First-principles data

orthorhombic TiP₂ (Pnma), (210) surface plane
functional: BEEF-vdW, on RPBE's structures
adsorption energy ΔE_ads of CO calculated with the BEEF-vdW functional: -1.00 eV

WP12O24 (P-1)
functional: DFT-HSE06
calculated minimum vertical gap between the valence and conduction bands: 4.41 eV
calculated SOC-corrected band gap: 4.28 eV

Zr13C8Se8 (R-3m)
functional: DFT-r2SCAN
volume: 17.6 Å3/atom

orthorhombic Sc₄EuO₆ (Cmcm), (010) surface plane
functional: DFT-r2SCAN
workfunction: 3.55 eV

α-BaZn2As2 (Pnma)
functional: the study of doping limits (r2SCAN+rVV10, against HSE06's band edges)
n-type dopability limit below the conduction-band minimum (CBM): -0.05 eV
p-type pinning level E_pin − E_VBM: -0.96 eV

monoclinic NbZrCaNaO₆ (P2₁)
functional: DFT-r2SCAN
ρ: 4.62 g/cm^3
ΔE vs. competing phases: -11 meV/atom
atomisation energy per atom: 6.42 eV atom⁻¹

triclinic Ca₃₆N₁₁HTe₁₈ (P1)
functional: HSEsol
ΔHf: -1.42 eV atom⁻¹

La6Cu7GaO14 (R-3)
functional: DFT-PBEsol
ρ: 5.62 g/cm^3
ΔE vs. competing phases: 90 meV/atom

tetragonal Hg₂Ba₉Se₉ (I4/mmm)
functional: DD-r2SCANH with spin-orbit coupling
calculated bandgap energy: 1.30 eV

tetragonal Zr₄YN₄ (I4/m)
functional: DFT-r2SCAN
bulk modulus K: 199 GPa

orthorhombic In₄CuNi₂₃Ta₂Te₄ (Amm2)
functional: DFT-r2SCAN
net magnetization: 0.00 μB/atom

hexagonal Sn₃Hf₅ (P6₃/mcm)
functional: DFT-r2SCAN
ρ: 11.88 g/cm^3
atomisation energy per atom: 5.63 eV atom⁻¹
Fermi-level density of states: 0.453 per eV per atom

LuTiSi (I4/mmm), (001) surface
functional: DFT-PBEsol
workfunction: 3.17 eV

chalcopyrite ZnSnP2 (I-42d), neutral Zn vacancy
functional: DFT-r2SCAN
vacancy-induced change in total magnetic moment: 0.00 μB

tetragonal UCaK₄Si₄O₁₄ (P4̄n2)
functional: DFT-HSE06
net magnetization: 0.00 μB/atom

monoclinic Na₁₂Nb₄O₁₇ (Cm), (010) surface plane
functional: DFT-r2SCAN
surface energy σ: 0.89 J/m^2